[DFT (r2SCAN)] Zr2CrAl3 intermetallic [R-3m, No. 166]: mean formation energy of a set of vacancies = 1.85 eV
[DFT (r2SCAN)] YHfGe (yttrium hafnium germanide) [P4/nmm, No. 129]: mean formation energy of a set of vacancies = 2.31 eV
[r2SCAN+rVV10] ScZr4ZnSb2 (scandium zirconium zinc antimonide) [I4/mcm, No. 140]: mean formation energy of a set of vacancies = 2.20 eV
[DFT (r2SCAN)] EuAu2In4 intermetallic [Pnma, No. 62]: mean formation energy of a set of vacancies = 0.83 eV
[DFT (r2SCAN)] TaCo intermetallic [Cmcm, No. 63]: mean formation energy of a set of vacancies = 2.56 eV
[DFT (r2SCAN)] TaRuSi (tantalum ruthenium silicide) [Pnma, No. 62]: mean formation energy of a set of vacancies = 2.37 eV
[DFT (r2SCAN)] BaLaNd3Au4 intermetallic [Pmmn, No. 59]: mean formation energy of a set of vacancies = 1.37 eV
[DFT (r2SCAN)] Ta3Mo2Ni4 intermetallic [I4/mmm, No. 139]: mean formation energy of a set of vacancies = 2.63 eV
[DFT (r2SCAN)] MnV2Zr2HfGe3 [Pmmn, No. 59]: mean formation energy of a set of vacancies = 2.49 eV
[DFT (r2SCAN)] Ho4PtTl intermetallic [F-43m, No. 216]: mean formation energy of a set of vacancies = 1.41 eV
[DFT (r2SCAN)] Fe3Al4 intermetallic [C2/m, No. 12]: mean formation energy of a set of vacancies = 1.59 eV
[DFT (r2SCAN)] Sr2Ca3LaCu2Zn4Si6 [C2/m]: mean formation energy of a set of vacancies = 1.97 eV